First-principles data

## HfTaV (P3m1)
PBEsol+DMFT results
theoretical VBM–CBM gap: 0.00 eV

## tetragonal Pt2CuIn(100) surface (#139), t_film = 8.1 Å
PBEsol results
theoretical VBM–CBM gap: 0.00 eV

## monoclinic UAg2Tl2Se4(010) surface (#12), t_film = 6.3 Å
BEEF-vdW results
remark: doubtful: so small a gap may close between the k-points
theoretical VBM–CBM gap: 0.09 eV

## orthorhombic PrSn2 (#65)
HSE06 results
theoretical VBM–CBM gap: 0.00 eV

## Hf4MoPd3 (P4/mmm), (110) surface, 9.2 Å film
HSE12s results
theoretical VBM–CBM gap: 0.00 eV

## monoclinic Ba8ZnGa2 (#12)
HSEsol results
theoretical VBM–CBM gap: 0.00 eV

## MnCuGa, (11-20) film, about 8 Å thick, with Li for the outermost Cu
HSE06 results
theoretical VBM–CBM gap: 0.00 eV

## orthorhombic ZnAg4 (#71)
r²SCAN+rVV10 results
theoretical VBM–CBM gap: 0.00 eV